Calculated properties

TASK on r2SCAN+rVV10 geometries run on short-circuited Mo(110)/Pca2_1-Hf0.5Zr0.5O2(001)/Mo(110) heterostructure, 8 cation planes thick, ordered alloy, bcc Mo strained to fit the film, abrupt single-domain model, polarization counted from cubic fluorite, with Ta in place of all the outermost cations and 1/2 O added for each outermost cation at its top interface, at the bottom electrode (remark: the same calculation in r2SCAN+rVV10 missed its lab check; includes any change in the interface's bonding) finished: ferroelectric modulation of the electron barrier height (polarisation away from minus towards the electrode) = 0.10 eV
PBEsol with a finer k-mesh on r2SCAN+rVV10 geometries run on polar Pca2_1 Hf0.5Zr0.5O2(001) slab between the Ti faces of two TiN(111) electrodes shorted together, 8 cation planes thick, ordered alloy, rock-salt TiN strained to fit the film, abrupt single-domain model, polarization counted from cubic fluorite, with Nb in place of the metal of the electrode's first plane at its top interface, at the top electrode (remark: the same calculation in r2SCAN+rVV10 missed its lab check; includes any change in the interface's bonding) finished: ferroelectric modulation of the electron barrier height (polarisation away from minus towards the electrode) = -0.77 eV
PBEsol with a finer k-mesh on r2SCAN+rVV10 geometries run on MFM capacitor at 0 V (ferroelectric: Pca21 Hf0.5Zr0.5O2 (111), both electrodes: Ir (111)), 6 cation planes thick, ordered alloy, fcc Ir strained to fit the film, abrupt single-domain model, polarization counted from cubic fluorite, with 1/2 O removed and 1/2 F added for each outermost cation at its top interface, at the top electrode (remark: the same calculation in r2SCAN+rVV10 missed its lab check; includes any change in the interface's bonding) finished: ferroelectric modulation of the electron barrier height (polarisation away from minus towards the electrode) = -0.22 eV